SCAN gives ordered Hf0.5Zr0.5Ni2Si2 [Cmmm, No. 65] (remark: doubtful: it includes the strain energy of another functional's geometry) an E_f of -0.8 eV atom⁻¹. WC predicts that Ba4TaNbO9 [P3c1] (remark: doubtful: it includes the strain energy of another functional's geometry) has an E_f of -3.1 eV atom⁻¹. DFT (LDA) predicts that In2GaPSb2 [I-4m2, No. 119] (remark: doubtful: it includes the strain energy of another functional's geometry) has an E_f of -0.1 eV atom⁻¹. DFT-r2SCAN predicts that ScLiIn2 [P4/mmm] has an E_f of -0.5 eV atom⁻¹. DFT-r2SCAN predicts that HfTa2W8 [C2/m, No. 12] has an E_f of 0.0 eV atom⁻¹. MS1 predicts that Mo3Cr2C2N3 [I4mm, No. 107] (remark: doubtful: it includes the strain energy of another functional's geometry) has an E_f of -0.1 eV atom⁻¹. DFT-PBEsol predicts that Sc2Cd [I4/mmm, No. 139] has an E_f of -0.2 eV atom⁻¹. PET-OMat-S (machine-learned potential) gives RuPd3Ni2Si3 [Amm2, No. 38] an E_f of -0.6 eV atom⁻¹. DFT-r2SCAN predicts that In2BNP2 [Cm, No. 8] has an E_f of -0.2 eV atom⁻¹. DFT-PBEsol predicts that Sr4RhAg3 [R-3m, No. 166] has an E_f of -0.2 eV atom⁻¹. DFT-r2SCAN gives LaHgPb [P63mc, No. 186] an E_f of -0.6 eV atom⁻¹. vdW-DF gives ordered Mg0.25Hg0.75Te [Amm2, No. 38] an E_f of -0.4 eV atom⁻¹. DFT (LDA) gives MgIrSn2 [Cmcm, No. 63] (remark: doubtful: it includes the strain energy of another functional's geometry) an E_f of -0.4 eV atom⁻¹. DFT (LDA) predicts that C56H62Ge2 [P-1, No. 2] (remark: doubtful: it includes the strain energy of another functional's geometry) has an E_f of 0.0 eV atom⁻¹. SOGGA11 gives Nb7Ge [I4/mmm] (remark: doubtful: it includes the strain energy of another functional's geometry) an E_f of -0.1 eV atom⁻¹. DFT-r2SCAN gives CrFeSi2 [Fm-3m, No. 225] an E_f of 0.0 eV atom⁻¹. r2SCAN+SOC predicts that Ag2Se3 [Immm, No. 71] (remark: doubtful: it includes the strain energy of another functional's geometry) has an E_f of 0.1 eV atom⁻¹. DFT-PBEsol gives ordered SrSi0.25Ge0.75 [Cm, No. 8] an E_f of -0.6 eV atom⁻¹. DFT-HSE06 predicts that Ga3VO7 [R3m, No. 160] has an E_f of -2.1 eV atom⁻¹. DFT-HSE06 gives Mg3ZnSTe3 [R3m] (remark: doubtful: it includes the strain energy of another functional's geometry) an E_f of -1.0 eV atom⁻¹. DFT-PBEsol predicts that Pd2AgCu2In [P3m1] has an E_f of -0.2 eV atom⁻¹. RPA@r2SCAN gives Pd2CuGa [P4/mmm, No. 123] an E_f of -0.5 eV atom⁻¹. vdW-DF-cx gives Ba2Ag4Sn3P [P-4m2] (remark: doubtful: it includes the strain energy of another functional's geometry) an E_f of -0.4 eV atom⁻¹. RPA@r2SCAN gives VTaCTe2 [P3m1] an E_f of -0.5 eV atom⁻¹.